| Formula | Symmetry | Case | Functional | d_min(P–Hf), q = -3 [angstrom] | Phosphorus displacement from the lattice site in the -3 charge state [angstrom] |
|---|---|---|---|---|---|
| HfZrO₄ | P1̄, #2 | O-site P, at the 2i position of the ordered alloy, a site surrounded by 1 Hf, 2 Zr and 1 O atoms at 2.20 Å on average | DD-RSH-CAM | 2.40 | 1.30 |